DFT results

PBE gives monoclinic Bi3 Cl1 O4 P1 Sb1 (Cm) (+2.4% biaxial strain in the (001) plane) a longest distance from Bi to its first shell of neighbours of 2.370 Å and a strain normal to the (001) plane of -1.513 %.

PBEsol gives Na3Cl2Br (P-6m2) (-3% biaxial strain in the (0001) plane) a volume of 22.5 Å³/atom.

LAK predicts that rhombohedral Ca4PdO6 (calcium palladium oxide) (R-3c) (-2.4% biaxial strain in the (0001) plane) has a mean electron mass of 1.74 m_e.

LAK predicts that orthorhombic CsBaBr3 (cesium barium bromide) (Pnma) has a volume of 41.7 Å³/atom.

r²SCAN predicts that hexagonal NbMo2N3 (niobium molybdenum nitride) (P-6m2) (+1% biaxial strain in the (10-10) plane) has a lattice constant c of 17.36 Å, a density of 8.704 g/cm³, a mean distance to the nearest neighbour of 2.197 Å, a shortest distance from Nb to its first shell of neighbours of 2.222 Å, a longest distance from Nb to its first shell of neighbours of 2.235 Å and a strain normal to the (10-10) plane of -0.816 %.

PBE+D3(BJ) predicts that 1T-SnSe2 (P-3m1) (+3% uniaxial strain along [1-100]) has a mean transverse strain of -1.039 %.

GFN1-xTB (tight binding) gives WZrS3Se (P3m1) (+1.2% biaxial strain in the (0001) plane) (remark: doubtful: it relaxed to a cell whose proportions differ from the given one's by over 8%) a calculated band gap of 0.00 eV.

LDA predicts that rhombohedral C1 Hf1 N1 Ta1 (R3m) (on the lattice of TaNbCN) has a mean distance to the nearest neighbour of 2.185 Å and a mean distance from the Hf site to its 6 nearest neighbours of 2.219 Å.